Computed values

[DFT (r2SCAN)] Cu3Ni5W in Pmm2: shear modulus = 87 GPa, Young's modulus = 230 GPa
[DFT (r2SCAN)] Y3GaO6 in Cmc21: formation energy = -3.45 eV per atom
[rev-vdW-DF2, with faces that a learned potential relaxed and DFT didn't] SnZrSe4 in Cmc2_1: formation energy of a 5 nm particle, from slabs that a learned potential relaxed and DFT didn't = -0.750 eV per atom
[DFT (r2SCAN)] Al4HgMg9Se16 in C2: theoretical band gap = 2.27 eV
[DFT (r2SCAN)] Sc7Al in P-3m1: volume = 23.3 Å³ per atom
[DFT (r2SCAN)] SrLaMg2O3F3 in Pmc21, (110) surface: surface energy = 1.06 J/m²
[hybrid DFT (HSE06)] LaGaTeO6 in P-31c: theoretical band gap = 5.28 eV
[r2SCAN+D4] TiGaTe3Cl(0001) surface in P-3m1: surface energy = 0.08 J/m²
[r2SCANh] Pb26NiS27 in R3m: formation energy = -0.64 eV per atom
[DFT (r2SCAN)] Mo2Sn30Ge15Si15Sb2 in P1: bulk modulus = 57 GPa
[the study of a defect (r2SCAN, against HSE06's band edges, with one trapped carrier's self-interaction removed)] IrScO3 in R-3, point defect Mg_Sc: dopant's formation energy in mid-gap = -1.10 eV
[DFT (PBEsol)] Pb4Al2Zr8MgN4 in Pm: volume = 18.9 Å³ per atom
[DFT (r2SCAN)] Sc2Te2Se in Fddd: volume = 28.2 Å³ per atom
[r2SCAN+rVV10] HfCs4SeS3 in P-43n: density = 4.20 g/cm³, energy above competing phases = 12 meV/atom, cohesive energy = 4.04 eV/atom
[DFT (r2SCAN)] HgTa4C2PS2 in P-6m2: volume = 16.9 Å³ per atom
[DFT (r2SCAN)] Nb2HfCa2RbCsO10 in Pmc2_1: theoretical least direct gap = 2.65 eV
[r2SCAN+rVV10] Zn3Hf3N(111) surface in Fd-3m: surface energy = 2.17 J/m²
[HSE06, as a correction to r2SCAN+rVV10] ZnMnF6 in R-3, (01-12) surface: ionisation energy by HSE06 = 11.45 eV, electron affinity by HSE06 at the most stable face = 6.55 eV
[r2SCAN+U] magnesium chromate(VI) in Cmcm: formation energy = -2.21 eV per atom; vs experiment: MgCrO4 (phase not stated): formation enthalpy = -318.3 kcal/mol, or -2.3 eV/atom
[the study of a defect (r2SCAN, against HSE06's band edges)] BaP10 in Cmc2_1, point defect Si_P: defect's formation energy in mid-gap, under the growth that favours it = 1.29 eV
[r2SCAN+U] PtNiRa2O6 in P-3m1: bulk modulus = 84 GPa
[DFT (r2SCAN)] orthorhombic platinum monosilicide: density = 12.29 g/cm³, energy above competing phases = -33 meV/atom, cohesive energy = 5.85 eV/atom, states at Fermi level = 0.22 per eV per atom; vs experiment: density = 12.4 g/cm³ (300 K)
[DFT (r2SCAN)] Ir8Si in Cmmm, slab: large: adsorption energy of H2O by r2SCAN = -0.62 eV
[DFT (r2SCAN)] K6Ir2O9 in P21/c: bulk modulus = 34 GPa
[DFT (r2SCAN)] Pd4Ni4W3(20-1) surface in C2/m, spin polarisation off: surface energy = 2.29 J/m²
[r2SCAN+rVV10] CsInS2 in I4/mcm: formation energy = -1.15 eV per atom
[DFT (r2SCAN)] HgCdZn2Ti9N8 in R3m: magnetic moment = 0.00 μB per atom
[r2SCAN+U] Cs16Li16Co7O28(BO3)F in P1: density = 4.42 g/cm³, energy above competing phases = 14 meV/atom
[DFT (r2SCAN)] NbBiNa2O6 in R3: density = 5.41 g/cm³, energy above competing phases = 45 meV/atom, cohesive energy = 4.76 eV/atom
[DFT (r2SCAN)] IrLa3O6(102) surface in P2_1/c: surface energy = 1.12 J/m²
[DFT (r2SCAN)] silver copper selenide(010) surface in Cmcm: surface energy = 0.21 J/m²
[DFT (r2SCAN)] La2RhO4 in I4/mmm: magnetic moment = 0.00 μB per atom